WMoS2Te2 in #156, +4.5% shear strain between [1-100] and [0001] by optB88-vdW -> E_strain 1.843 meV per atom, shear stress σs 0.566 GPa
CSi9 in Cm, -2.4% uniaxial strain along [001] by r²SCAN -> E_strain 7.422 meV per atom, uniaxial stress σ (positive in tension) -5.561 GPa
galena (PbS) in Fm-3m, +4.5% uniaxial strain along [110] by GGA-PBE -> E_strain 10.13 meV per atom, uniaxial stress σ (positive in tension) 2.703 GPa
Ti2CN in #123, +1% biaxial strain in the (100) plane by PET-OMat-S (machine-learned potential) -> E_strain 3.227 meV per atom, average in-plane normal stress (+ tensile, − compressive) 5.205 GPa
CdHgSe2 in #156, -2.4% uniaxial strain along [1-100] by Stillinger-Weber (force field) -> E_strain 3.423 meV per atom, uniaxial stress σ (positive in tension) -1.621 GPa
InGa2P2As in #44, -1.2% uniaxial strain along [100] by MACE-MPA-0 (machine-learned potential) -> E_strain 0.995 meV per atom, uniaxial stress σ (positive in tension) -1.129 GPa
Ti4Nb3Al9 in P4/mmm, -2% biaxial strain in the (001) plane by revTPSS (remark: doubtful) -> E_strain 10.23 meV per atom
Zr3TiO8 in I-42m, +2% biaxial strain in the (001) plane, other dimensions held by rigid-ion Morse (force field) -> E_strain 17.27 meV per atom, average in-plane normal stress (+ tensile, − compressive) 11.78 GPa
PbSbAsO6 in #149, +1.2% biaxial strain in the (0001) plane by PET-OMAD-S (machine-learned potential) -> E_strain 3.429 meV per atom, average in-plane normal stress (+ tensile, − compressive) 3.267 GPa
WSSe in #187, -2.4% biaxial strain in the (0001) plane by PET-MAD-S 1.6+D3(BJ) (machine-learned potential) -> E_strain 18.77 meV per atom, average in-plane normal stress (+ tensile, − compressive) -6.665 GPa
TiN, +2.25% biaxial strain in the (001) plane by PET-OMAD-S (machine-learned potential) -> E_strain 18.10 meV per atom, average in-plane normal stress (+ tensile, − compressive) 13.03 GPa
AlInGa6Sb6As2 in #44, -0.8% uniaxial strain along [010] by GGA-PBE -> E_strain 0.389 meV per atom, uniaxial stress σ (positive in tension) -0.534 GPa